Calculated properties

MACE-MPA-0 (machine-learned potential) run on rhombohedral Al₄CuNi₂ (R3̄m, No. 166), (112̄0) face, 4.1 Å film finished: surface energy σ = 1.40 J/m^2
GGA-PBEsol run on MgVRu2 (P4/mmm), (110) surface, 4.2 Å film finished: surface energy σ = 2.35 J/m^2
HISS run on tetragonal ordered Mg₀.₆Hg₀.₄Se (I4̄m2, No. 119), (100) face, 6.4 Å film (remark: doubtful: it includes the strain energy of another functional's geometry) finished: surface energy σ = 0.41 J/m^2
HSE run on tetragonal ordered TiIn₀.₈Ga₀.₂ (P4/mmm, No. 123), (101) face, 11.6 Å film (remark: doubtful: it includes the strain energy of another functional's geometry) finished: surface energy σ = 1.76 J/m^2
WC run on CoCu4Al5 (C2/m), (100) surface, 15.0 Å film (remark: doubtful: it includes the strain energy of another functional's geometry) finished: surface energy σ = 1.78 J/m^2
r²SCAN run on tetragonal CuPdHf₂ (P4/mmm, No. 123), (110) face, 9.2 Å film finished: surface energy σ = 1.79 J/m^2
r²SCAN run on rhombohedral NiCo₃Ir (R3m, No. 160), (112̄0) face, 3.8 Å film finished: surface energy σ = 2.54 J/m^2
HSE run on tetragonal ordered Mg₀.₂Cd₀.₈S (I4̄m2, No. 119), (100) face, 4.1 Å film finished: surface energy σ = 0.36 J/m^2
r²SCAN run on tetragonal In₂PdRhLa (P4/nmm, No. 129), (100) face, 6.8 Å film finished: surface energy σ = 1.05 J/m^2
GGA-PBEsol run on tetragonal Ni₂RhRu (I4̄m2, No. 119), (100) face, 5.4 Å film finished: surface energy σ = 2.97 J/m^2
r²SCAN run on monoclinic HgK₂Te₂ (C2/m, No. 12), (010) face, 10.6 Å film finished: surface energy σ = 0.14 J/m^2
LDA run on orthorhombic Al₃PAs₂ (Cmc2₁, No. 36), (110) face, 11.9 Å film (remark: doubtful: it includes the strain energy of another functional's geometry) finished: surface energy σ = 0.89 J/m^2
GGA-PBEsol run on tetragonal Nb₅Se₄ (I4/m, No. 87), (110) face, 7.0 Å film finished: surface energy σ = 0.84 J/m^2
HSE run on monoclinic AlTi₄Sb (C2/m, No. 12), (110) face, 6.8 Å film (remark: doubtful: it includes the strain energy of another functional's geometry) finished: surface energy σ = 2.03 J/m^2
LDA run on beta-cobalt, (111) face, 6.0 Å film finished: surface energy σ = 2.75 J/m^2 [experimental value: Co (Fm-3m): mean surface energy = 1.95 J/m² (solid-vapour, near melting point)]
BEEF-vdW run on CuCdAlS3 (Cm), (010) surface, 7.6 Å film (remark: doubtful: it includes the strain energy of another functional's geometry) finished: surface energy σ = 0.45 J/m^2
MACE-MPA-0 (machine-learned potential) run on tetragonal RuNb₂ (I4/mmm, No. 139), (001) face, 19.1 Å film finished: surface energy σ = 2.38 J/m^2
GGA-PBEsol run on TiTa4Nb5 (P4/mmm), (101) surface, 9.6 Å film finished: surface energy σ = 2.61 J/m^2
mBEEF run on orthorhombic CoCr₂C (Pnma, No. 62), (010) face, 9.7 Å film (remark: doubtful: it includes the strain energy of another functional's geometry) finished: surface energy σ = 2.22 J/m^2
HSE run on ScAgCuIn (F-43m), (110) surface, 9.2 Å film (remark: doubtful: it includes the strain energy of another functional's geometry) finished: surface energy σ = 1.25 J/m^2
GGA-PBEsol run on monoclinic Y₆C₂N (C2/m, No. 12), (010) face, 7.1 Å film finished: surface energy σ = 1.39 J/m^2
LDA run on tetragonal Al₂ScLa (P4/mmm, No. 123), (110) face, 12.5 Å film (remark: doubtful: it includes the strain energy of another functional's geometry) finished: surface energy σ = 1.25 J/m^2
SG4 run on rhombohedral TaZr₃C₂N₂ (R3̄m, No. 166), (112̄0) face, 8.0 Å film (remark: doubtful: it includes the strain energy of another functional's geometry) finished: surface energy σ = 3.26 J/m^2
PET-OMAD-S (machine-learned potential) run on TiMo4 (R-3m), (0001) surface, 4.5 Å film finished: surface energy σ = 3.06 J/m^2